First-principles data

Crystal  Case  Functional  Remark  Result
a shorted capacitor of tetragonal (P4mm) BaTiO3 (001) between Pt(001) electrodes  21 cation planes thick, ending in BaO, fcc Pt strained to fit the film, abrupt single-domain model  TASK on r2SCAN+rVV10 geometries  the same calculation in r2SCAN+rVV10 missed its lab check; includes any change in the interface's bonding  change in the electron barrier on polarization switching (pointing away from the electrode minus toward it) -0.52 eV
tetragonal P4mm PbTiO3(001) ferroelectric capacitor with Pt(001) electrodes under short-circuit boundary conditions  17 cation layers, TiO2-terminated, -2% biaxial strain, fcc Pt strained to match the film, abrupt interfaces, single domain  TASK on r2SCAN+rVV10 geometries  the same calculation in r2SCAN+rVV10 missed its lab check; includes any change in the interface's bonding  change in the electron barrier on polarization switching (pointing away from the electrode minus toward it) -0.16 eV
a shorted capacitor of polar (Pca21) ZrO2 (001) between Ti-ended TiN(111) electrodes  8 cation planes thick, rock-salt TiN strained to fit the film, abrupt single-domain model, polarization counted from cubic fluorite  PBEsol on r2SCAN+rVV10 geometries  the same calculation in r2SCAN+rVV10 missed its lab check; a band edge is near the Fermi level in r2SCAN+rVV10, so carriers may spill into the film; includes any change in the interface's bonding  change in the electron barrier on polarization switching (pointing away from the electrode minus toward it) 0.48 eV
short-circuited VN/o-HfO2/VN heterostructure (polar Pca2_1 phase, V-terminated electrodes, all layers (111)-oriented)  6 cation layers, rock-salt VN strained to match the film, abrupt interfaces, single domain, polarization referenced to cubic fluorite  LDA on r2SCAN+rVV10 geometries  the same calculation in r2SCAN+rVV10 missed its lab check; the electrode is strained by up to 7.3%; an electrode reconstructed; includes any change in the interface's bonding  change in the electron barrier on polarization switching (pointing away from the electrode minus toward it) -0.13 eV
short-circuited Pd(111)/Hf0.5Zr0.5O2(111)/Pd(111) capacitor with the film in the ferroelectric Pca2_1 phase  idealized single-domain stack with sharp interfaces, ordered alloy film of 6 cation planes, its in-plane lattice imposed on cubic close-packed Pd, polarization taken as the change from cubic fluorite  TASK on r2SCAN+rVV10 geometries  the same calculation in r2SCAN+rVV10 missed its lab check; includes any change in the interface's bonding  change in the electron barrier on polarization switching (pointing away from the electrode minus toward it) 0.18 eV
a shorted capacitor of wurtzite Al0.86Sc0.14N (0001) between Ru(0001) electrodes  8 cation planes thick, ordered alloy with zigzag chains of the rarer cation, hcp Ru strained to fit the film, abrupt single-domain model  LDA on r2SCAN+rVV10 geometries  the same calculation in r2SCAN+rVV10 missed its lab check; includes any change in the interface's bonding  change in the electron barrier on polarization switching (pointing away from the electrode minus toward it) -0.30 eV
short-circuited capacitor of tetragonal P4mm BaTiO3(001) with Ir-terminated IrAl(001) electrodes  16 cation planes thick, ending in TiO2 below and BaO above, CsCl-type IrAl strained to fit the film, abrupt single-domain model, at the top electrode  PBEsol on r2SCAN+rVV10 geometries  the same calculation in r2SCAN+rVV10 missed its lab check; the electrode is strained by up to 6.2%; a band edge may be pinned at the Fermi level; carriers spilled into the film in r2SCAN+rVV10, so barriers and fields reflect a pinned band edge, not the interface; includes any change in the interface's bonding  change in the electron barrier on polarization switching (pointing away from the electrode minus toward it) -0.85 eV
wurtzite Al0.67Sc0.33N(0001) film sandwiched between two Pt(001) electrodes under short-circuit boundary conditions  single-domain ordered-alloy slab with 8 cation planes, minority cations forming zigzag chains, fcc platinum strained to fit the slab, atomically abrupt interfaces  r2SCAN+rVV10  this method missed its lab check; the electrode is strained by up to 5.8%; includes any change in the interface's bonding  change in the electron barrier on polarization switching (pointing away from the electrode minus toward it) -0.20 eV; change in the electron barrier on polarization switching (pointing away from the electrode minus toward it, scaled to a thick film) -0.20 eV; effective screening length -0.008 Å
tetragonal P4mm KNbO3(001) ferroelectric capacitor with Al(001) electrodes under short-circuit boundary conditions  17 cation planes thick, ending in KO, fcc Al strained to fit the film, abrupt single-domain model  r2SCAN+rVV10  this method missed its lab check; an electrode reconstructed; sensitive to the k-mesh; carriers spilled into the film in r2SCAN+rVV10, so barriers and fields reflect a pinned band edge, not the interface; includes any change in the interface's bonding  change in the electron barrier on polarization switching (pointing away from the electrode minus toward it) 0.25 eV; change in the electron barrier on polarization switching (pointing away from the electrode minus toward it, scaled to a thick film) 0.47 eV; effective screening length 0.055 Å
shorted FeCAP made of (001)-oriented Pca21 Hf0.5Zr0.5O2 and (111)-oriented, titanium-terminated TiN electrodes  8 cation planes thick, ordered alloy, rock-salt TiN strained to fit the film, abrupt single-domain model, polarization counted from cubic fluorite, with 1/2 O removed for each outermost cation at its top interface, at the top electrode  r2SCAN+rVV10  this method missed its lab check; includes any change in the interface's bonding  change in the electron barrier on polarization switching (pointing away from the electrode minus toward it) 0.41 eV; change in the electron barrier on polarization switching (pointing away from the electrode minus toward it, scaled to a thick film) 0.46 eV; effective screening length 0.037 Å
wurtzite Al0.67Sc0.33N(0001) film sandwiched between two Pd(111) electrodes under short-circuit boundary conditions  single-domain ordered-alloy slab with 8 cation planes, minority cations forming zigzag chains, fcc palladium strained to fit the slab, atomically abrupt interfaces  TASK on r2SCAN+rVV10 geometries  the same calculation in r2SCAN+rVV10 missed its lab check; includes any change in the interface's bonding  change in the electron barrier on polarization switching (pointing away from the electrode minus toward it) 0.32 eV
tetragonal P4mm PbZr0.5Ti0.5O3(001) ferroelectric capacitor with Cu(001) electrodes under short-circuit boundary conditions  17 cation planes thick, ending in PbO, ordered alloy, fcc Cu strained to fit the film, single domain  RPBE on r2SCAN+rVV10 geometries  the same calculation in r2SCAN+rVV10 missed its lab check; an interface reacted; includes any change in the interface's bonding  change in the electron barrier on polarization switching (pointing away from the electrode minus toward it) 0.13 eV
wurtzite Al0.67Sc0.33N(0001) film sandwiched between V-terminated VN(111) electrodes under short-circuit conditions  ferroelectric: 8 cation layers, single domain, ordering: zigzag minority-cation chains, electrodes: rock-salt VN strained to the ferroelectric, interfaces: abrupt  RPBE on r2SCAN+rVV10 geometries  the same calculation in r2SCAN+rVV10 missed its lab check; an electrode reconstructed; includes any change in the interface's bonding  change in the electron barrier on polarization switching (pointing away from the electrode minus toward it) -0.73 eV
short-circuited Mo(110)/Pca2_1-Hf0.5Zr0.5O2(001)/Mo(110) heterostructure  8 cation planes thick, ordered alloy, bcc Mo strained to fit the film, single domain, polarization counted from cubic fluorite, with Si in place of all the outermost cations at its top interface, at the top electrode  PBEsol on r2SCAN+rVV10 geometries  the same calculation in r2SCAN+rVV10 missed its lab check; an interface reacted; includes any change in the interface's bonding  change in the electron barrier on polarization switching (pointing away from the electrode minus toward it) 0.59 eV
(001)-oriented SrIrO3/P4mm-PbTiO3/SrIrO3 heterostructure with SrO-terminated electrodes under short-circuit boundary conditions  monodomain ferroelectric of 17 cation planes with TiO2 terminations, cubic-perovskite-type SrIrO3 epitaxially strained to it, atomically sharp interfaces  PBEsol on r2SCAN+rVV10 geometries  the same calculation in r2SCAN+rVV10 missed its lab check; carriers spilled into the film in r2SCAN+rVV10, so barriers and fields reflect a pinned band edge, not the interface; includes any change in the interface's bonding  change in the electron barrier on polarization switching (pointing away from the electrode minus toward it) 1.25 eV
(001)-oriented SrRuO3/P4mm-PbTiO3/SrRuO3 heterostructure with SrO-terminated electrodes under short-circuit boundary conditions  17 cation planes thick, ending in TiO2, cubic perovskite SrRuO3 strained to fit the film, abrupt single-domain model, with Hf in place of all the outermost cations at its top interface, at the bottom electrode  r2SCAN+rVV10  this method missed its lab check; sensitive to spin; a band edge is near the Fermi level in r2SCAN+rVV10, so carriers may spill into the film; carriers spilled into the film in r2SCAN+rVV10, so barriers and fields reflect a pinned band edge, not the interface; includes any change in the interface's bonding  change in the electron barrier on polarization switching (pointing away from the electrode minus toward it) 2.06 eV; change in the electron barrier on polarization switching (pointing away from the electrode minus toward it, scaled to a thick film) 3.17 eV; effective screening length 0.153 Å
Hf0.5Zr0.5O2(001) thin-film capacitor (polar Pca21 phase, LaO-terminated LaNiO3(001) electrodes, short-circuited)  8 cation planes thick, ordered alloy, cubic perovskite LaNiO3 strained to fit the film, abrupt single-domain model, polarization counted from cubic fluorite  RPBE on r2SCAN+rVV10 geometries  the same calculation in r2SCAN+rVV10 missed its lab check; the electrode is strained by up to 6.2%; an electrode reconstructed; includes any change in the interface's bonding  change in the electron barrier on polarization switching (pointing away from the electrode minus toward it) 0.30 eV
a shorted capacitor of wurtzite Al0.67Sc0.33N (0001) between Al(111) electrodes  8 cation planes thick, ordered alloy with zigzag chains of the rarer cation, fcc Al strained to fit the film, abrupt single-domain model, with 2/3 N added for each outermost cation at its top interface, at the top electrode  PBEsol with a finer k-mesh on r2SCAN+rVV10 geometries  the same calculation in r2SCAN+rVV10 missed its lab check; an electrode reconstructed; includes any change in the interface's bonding  change in the electron barrier on polarization switching (pointing away from the electrode minus toward it) -0.01 eV
wurtzite GaN(0001) film sandwiched between N-terminated HfN(111) electrodes under short-circuit conditions  film: 8 cation layers, single domain, electrodes: cubic (B1) HfN strained to film, interfaces: abrupt  LDA on r2SCAN+rVV10 geometries  the same calculation in r2SCAN+rVV10 missed its lab check; an electrode reconstructed; sensitive to the k-mesh; a band edge is near the Fermi level in r2SCAN+rVV10, so carriers may spill into the film; includes any change in the interface's bonding  change in the electron barrier on polarization switching (pointing away from the electrode minus toward it) -0.32 eV
wurtzite GaN(0001) capacitor with Zr-terminated ZrB2(0001) electrodes under short-circuit boundary conditions  single-domain film of 8 cation layers, abrupt interfaces, AlB2-type ZrB2 coherently strained to the film  RPBE on r2SCAN+rVV10 geometries  the same calculation in r2SCAN+rVV10 missed its lab check; carriers spilled into the film in r2SCAN+rVV10, so barriers and fields reflect a pinned band edge, not the interface; includes any change in the interface's bonding  change in the electron barrier on polarization switching (pointing away from the electrode minus toward it) -1.44 eV
wurtzite AlN(0001) film sandwiched between O-terminated IrO2(100) electrodes under short-circuit conditions  rutile IrO2 strained onto a monodomain film 8 cation planes thick  LDA on r2SCAN+rVV10 geometries  the same calculation in r2SCAN+rVV10 missed its lab check; an electrode reconstructed; an interface reacted; includes any change in the interface's bonding  change in the electron barrier on polarization switching (pointing away from the electrode minus toward it) 0.24 eV
short-circuited CoAl(110)/wurtzite AlN(0001)/CoAl(110) capacitor  single-domain film of 8 cation layers, abrupt interfaces, CsCl-type CoAl coherently strained to the film  LDA on r2SCAN+rVV10 geometries  the same calculation in r2SCAN+rVV10 missed its lab check; includes any change in the interface's bonding  change in the electron barrier on polarization switching (pointing away from the electrode minus toward it) -0.44 eV
a shorted capacitor of wurtzite GaN (0001) between Ir(111) electrodes  8 cation planes thick, fcc Ir strained to fit the film, abrupt single-domain model  RPBE on r2SCAN+rVV10 geometries  the same calculation in r2SCAN+rVV10 missed its lab check; includes any change in the interface's bonding  change in the electron barrier on polarization switching (pointing away from the electrode minus toward it) -0.54 eV
wurtzite Ga0.67Sc0.33N(0001) capacitor with N-terminated MoN(0001) electrodes under short-circuit boundary conditions  8-cation-plane alloy film, zigzag-chain minority-cation order, NiAs-type MoN strained to match, abrupt contacts, single-domain state  PBEsol with a finer k-mesh on r2SCAN+rVV10 geometries  the same calculation in r2SCAN+rVV10 missed its lab check; an electrode reconstructed; includes any change in the interface's bonding  change in the electron barrier on polarization switching (pointing away from the electrode minus toward it) 0.21 eV